cesium beryllium selenide (Cs2Be3Se4) [Ibam] by r2SCAN + SOC → spin-orbit-induced spin splitting in the valence band 0.00 meV, k-linear spin-splitting coefficient of the valence band 0.00 eV Å, CB spin splitting 0.00 meV, spin-splitting coefficient α for conduction electrons 0.00 eV Å
silver zirconium fluoride (Ag3ZrF7) [Cm] by r2SCAN + SOC → spin-orbit-induced spin splitting in the valence band 43 meV, CB spin splitting 0.00 meV